DFT results

formula	space group	system	functional	maximum phonon energy [meV]
Hf2 N1	P3̄m1	-	DFT (r2SCAN)	65
AgAlO2	P63/mmc	holes	PBEsol on HSE06 bands	97
YIr2Si2	I4/mmm	-	PBEsol + SOC	62
Ba1 Sn1	Cmcm	-	DFT (r2SCAN)	18
Mo₂GaC MAX phase	P6₃/mmc	-	DFT (r2SCAN)	80
Cu4 K1 Se3	P4/mmm	-	DFT (r2SCAN)	26
La3 Ni4 Si4	Immm	-	DFT (r2SCAN)	43
Sb3 Sc4 Se1	Cmmm	-	PBEsol + SOC	31